First-principles data

RbAgB2Cl8 [R-3] by r2SCAN+rVV10 => mean Bader effective charge Q_B of Rb 0.88 e, mean Bader effective charge Q_B of Ag 0.66 e, mean Bader effective charge Q_B of B 2.04 e, mean Bader effective charge Q_B of Cl -0.70 e
Zr3AuZn2 [P4/mmm] by r2SCAN meta-GGA => ΔE_f -0.37 eV atom⁻¹
K2MgH4 [I4/mmm] by GW (G₀W₀@r2SCAN) => theoretical VBM–CBM gap 6.07 eV
Pb2GdAl3O8 [Pn-3m] by r2SCAN shifted to the HSE06 gap => optical absorption edge at 10 μm⁻¹ (direct transitions only) 5.04 eV, direct absorption coefficient at 589 nm 0.00 per μm, photovoltaic efficiency limit of a 0.5 μm film from direct optical transitions 0.0 %
CdAu2Br4 [I-42m] by r2SCAN+rVV10 => electron DOS effective mass 0.21 m_e, electron effective density of states (Nc) at room temperature 2.4e+18 per cm³, energy separation to the next conduction band 2.69 eV, hole effective mass 1.4 m_e, DOS effective mass m*_DOS (holes) 2.2 m_e, effective density of states for holes at room temperature 8.2e+19 per cm³
Pb5CdBr12 [C2/m] by r2SCAN+rVV10 => V/N 34.0 Å³ per atom
C11H9NO2Se [P-1] by r2SCAN+rVV10 => E(VB) − E(VB−1) 0.00 eV
Mg2Co5NiB2 [P4/mbm] by r2SCAN meta-GGA => Ni local moment 0.85 Bohr magnetons, B local moment -0.06 Bohr magnetons
FeCo [Imma] by r2SCAN + spin-orbit coupling => magnetic anisotropy constant K 0.098 MJ/m³, magnetocrystalline anisotropy (MCA) 0.0070 meV per magnetic atom, anisotropy field 0.10 T, magnetic hardness parameter κ 0.14, upper limit of the energy product 188 kJ/m³, spin-only saturation magnetization μ₀M_s 2.42 T; vs lab value: Fe0.5Co0.5 (alloy): magnetic anisotropy constant = -0.0068 MJ/m³ (293 K, K1; composition in %); FeCo (phase not stated): saturation magnetisation = 2.45 T (Permendur, nominal 50% Co)
Ba3Pd4Ge4 [Immm] by r2SCAN meta-GGA => theoretical VBM–CBM gap 0.00 eV
BaCu2Ge2O7 [Pnma] by r2SCAN meta-GGA => c-axis hole effective mass 5.1 m_e, hole effective mass along the b axis 14 m_e, a-axis hole mass m_h,a 42 m_e
Sc3CrC4 [Immm] by r2SCAN meta-GGA => elastic modulus c11 296 GPa, elastic modulus c12 76.3 GPa, elastic modulus c13 84.3 GPa, elastic modulus c22 416 GPa, elastic modulus c23 80.7 GPa, elastic modulus c33 382 GPa
Ag8GaAl4 [Amm2] by r2SCAN meta-GGA => reflectivity (450 nm) 67 %, reflectivity (550 nm) 65 %, reflectivity (633 nm) 68 %, reflectivity (650 nm) 67 %
Ta6CrRu [I4/mmm] by r2SCAN meta-GGA => ρ × λ (worst axis) 16.4 ×10⁻¹⁶ Ω m²
Zr4AuC3 [P63/mmc] by r2SCAN meta-GGA => unscreened Drude plasma frequency ħω_p 3.25 eV, lowest principal unscreened plasma frequency 2.48 eV, lowest plasmon frequency 15.59 eV, solar-weighted absorptance of an optically thick sample 48 %, visible transmittance T_vis at a film thickness of 10 nm 33 %, energy width ΔE of the hyperbolic window 0.00 eV
MgCo6GaC2 [Fm-3m] by r2SCAN meta-GGA => minimum cobalt–carbon bond distance d_min 1.87 angstrom, minimum cobalt–gallium bond distance d_min 2.65 angstrom, minimum magnesium–cobalt bond distance d_min 2.65 angstrom